We ran r²SCAN on Cu3Zn4Al [No. 12] and found that its small-sphere absorption in water over the 400–700 nm range is 9.2 μm²/μm³ and its small-sphere absorption in water over the 700–1350 nm range is 4.7 μm²/μm³. When Y2Au6Al3 [R-3c] is calculated with r²SCAN, the small-sphere absorption in water over the 400–700 nm range is 19 μm²/μm³ and the small-sphere absorption in water over the 700–1350 nm range is 5.1 μm²/μm³.